DFT results

Q: What does r2SCAN meta-GGA give for HfNb (space group P21/m)?
A: The plasma energy ħω_p is 4.83 eV, the rms Fermi velocity ⟨v_F²⟩^(1/2) is 3.70 ×10⁵ m/s, the interconnect figure of merit ρλ is 8.41 ×10⁻¹⁶ Ω m², the minimum plasma frequency is 4.32 eV, the largest principal value of ωp is 5.40 eV and the figure of merit ρλ along the optimal transport axis is 6.55 ×10⁻¹⁶ Ω m².

Q: What does r2SCAN meta-GGA give for Mg2RhB6 (space group Pbam)?
A: The plasma energy ħω_p is 1.24 eV, the rms Fermi velocity ⟨v_F²⟩^(1/2) is 2.85 ×10⁵ m/s, the interconnect figure of merit ρλ is 94.8 ×10⁻¹⁶ Ω m², the minimum plasma frequency is 1.05 eV, the largest principal value of ωp is 1.34 eV and the figure of merit ρλ along the optimal transport axis is 81.1 ×10⁻¹⁶ Ω m².

Q: What does r2SCAN meta-GGA give for Ca2MgAl (space group P4/mmm)?
A: The plasma energy ħω_p is 4.14 eV, the rms Fermi velocity ⟨v_F²⟩^(1/2) is 5.81 ×10⁵ m/s, the interconnect figure of merit ρλ is 18.4 ×10⁻¹⁶ Ω m², the minimum plasma frequency is 3.34 eV, the largest principal value of ωp is 5.39 eV and the figure of merit ρλ along the optimal transport axis is 12.7 ×10⁻¹⁶ Ω m².

Q: What does r2SCAN meta-GGA give for ZrTa2P (space group Cmcm)?
A: The plasma energy ħω_p is 3.93 eV, the rms Fermi velocity ⟨v_F²⟩^(1/2) is 5.07 ×10⁵ m/s, the interconnect figure of merit ρλ is 17.0 ×10⁻¹⁶ Ω m², the minimum plasma frequency is 3.72 eV, the largest principal value of ωp is 4.13 eV and the figure of merit ρλ along the optimal transport axis is 16.4 ×10⁻¹⁶ Ω m².

Q: What does r2SCAN meta-GGA give for Y3AuIn2 (space group P4/mmm)?
A: The plasma energy ħω_p is 3.77 eV, the rms Fermi velocity ⟨v_F²⟩^(1/2) is 5.10 ×10⁵ m/s, the interconnect figure of merit ρλ is 19.4 ×10⁻¹⁶ Ω m², the minimum plasma frequency is 3.73 eV, the largest principal value of ωp is 3.83 eV and the figure of merit ρλ along the optimal transport axis is 17.8 ×10⁻¹⁶ Ω m².

Task: estimate the r2SCAN meta-GGA result for HfNb2Ge2 (space group P4/mbm).
Answer: plasma energy ħω_p 2.59 eV, rms Fermi velocity ⟨v_F²⟩^(1/2) 4.35 ×10⁵ m/s, interconnect figure of merit ρλ 33.5 ×10⁻¹⁶ Ω m², minimum plasma frequency 2.40 eV, largest principal value of ωp 2.93 eV and figure of merit ρλ along the optimal transport axis 26.1 ×10⁻¹⁶ Ω m²

Task: estimate the r2SCAN meta-GGA result for CoIrSe6 (space group P-1).
Answer: plasma energy ħω_p 0.61 eV, rms Fermi velocity ⟨v_F²⟩^(1/2) 2.20 ×10⁵ m/s, interconnect figure of merit ρλ 304 ×10⁻¹⁶ Ω m², minimum plasma frequency 0.46 eV, largest principal value of ωp 0.75 eV and figure of merit ρλ along the optimal transport axis 216 ×10⁻¹⁶ Ω m²

Task: estimate the r2SCAN meta-GGA result for Ti2NbMo2 (space group R-3m).
Answer: plasma energy ħω_p 3.98 eV, rms Fermi velocity ⟨v_F²⟩^(1/2) 3.11 ×10⁵ m/s, interconnect figure of merit ρλ 10.5 ×10⁻¹⁶ Ω m², minimum plasma frequency 3.87 eV, largest principal value of ωp 4.18 eV and figure of merit ρλ along the optimal transport axis 10.1 ×10⁻¹⁶ Ω m²

Task: estimate the r2SCAN meta-GGA result for ScGaSn (space group Cmcm).
Answer: plasma energy ħω_p 5.09 eV, rms Fermi velocity ⟨v_F²⟩^(1/2) 6.43 ×10⁵ m/s, interconnect figure of merit ρλ 13.3 ×10⁻¹⁶ Ω m², minimum plasma frequency 4.32 eV, largest principal value of ωp 6.33 eV and figure of merit ρλ along the optimal transport axis 9.27 ×10⁻¹⁶ Ω m²

Task: estimate the r²SCAN+rVV10 result for La4Bi4O3S8F (space group I-42m).
Answer: plasma energy ħω_p 2.87 eV, rms Fermi velocity ⟨v_F²⟩^(1/2) 6.21 ×10⁵ m/s, interconnect figure of merit ρλ 42.2 ×10⁻¹⁶ Ω m², minimum plasma frequency 0.15 eV, largest principal value of ωp 3.52 eV and figure of merit ρλ along the optimal transport axis 28.2 ×10⁻¹⁶ Ω m²

Q: What does r2SCAN meta-GGA give for MoPt6Zn (space group P4/mmm)?
A: The plasma energy ħω_p is 3.39 eV, the rms Fermi velocity ⟨v_F²⟩^(1/2) is 3.58 ×10⁵ m/s, the interconnect figure of merit ρλ is 17.3 ×10⁻¹⁶ Ω m², the minimum plasma frequency is 2.29 eV, the largest principal value of ωp is 3.82 eV and the figure of merit ρλ along the optimal transport axis is 13.7 ×10⁻¹⁶ Ω m².

Q: What does r²SCAN+rVV10 give for Sr3PdAs4 (space group Immm)?
A: The plasma energy ħω_p is 1.60 eV, the rms Fermi velocity ⟨v_F²⟩^(1/2) is 3.80 ×10⁵ m/s, the interconnect figure of merit ρλ is 80.2 ×10⁻¹⁶ Ω m², the minimum plasma frequency is 0.91 eV, the largest principal value of ωp is 2.22 eV and the figure of merit ρλ along the optimal transport axis is 49.1 ×10⁻¹⁶ Ω m².